Calculated properties

Formula	Space group	System	Method	Remark	Substitutional energy [eV]
BaH4O2Br2	C2/c	S atom occupying an O lattice site, 1 out of 16	PBEsol	-	3.3
Cs2TeI4	I4/mmm	Sb atom occupying a Te lattice site, 1 out of 4	HSE06	doubtful: it includes the strain energy of another functional's geometry	0.0